Calculated properties

| formula | space group | measured | theory | theoretical band gap [eV] |
|---|---|---|---|---|
| monoclinic In33Bi31O | #6 | - | r2SCAN+rVV10 | 0.00 |
| trigonal Sc6Hf15C19 | #147 | - | r²SCAN | 0.00 |
| monoclinic Zr2VW2ReO16 | #6 | - | HSE06 | 3.43 |
| 1T-HfSe2 | - | band gap = 1.13 eV (CdI2 type, indirect, optical absorption) | HSE06 | 1.16 |